Calculated properties

Within LDA, As2Ga5P2Sb(100) surface (C2) (4.5 Å film) (remark: doubtful) is found to have a work function φ of 4.74 eV.
Neutral v_Pb (site 6 of 6) in Pb3S3SeSn (Cm) (48-atom cell) was studied in PBEsol, where its mean radial displacement of the defect's first coordination shell (positive outward) equals 0.111 Å and its maximum change in position of a host atom equals 0.182 Å.
Within SOGGA, CuGdGe(11-20) surface (P6_3/mmc) (8.4 Å film) is found to have a N(E) within ~0.2 eV of EF of 0.408 states/eV per atom, a spin polarization near the Fermi level of 23.64 % and a highest spin moment of any atom of 6.809 Bohr magnetons.
Within r2SCAN, P_Se in a sheet of Se2Sn (1 in 24) is found to have a work function φ of 6.32 eV.